Calculated properties

Nb₃TaO₈ (niobium tantalum oxide) in C222, orthorhombic, +2% biaxial strain in the (100) plane | DFT-PBEsol | cell volume per atom: 12.0 Å^3/atom
Pd-Au-In-Sn compound Pd₃Au₂InSn₂ in Pmm2, orthorhombic | DFT-PBEsol | cell volume per atom: 17.8 Å^3/atom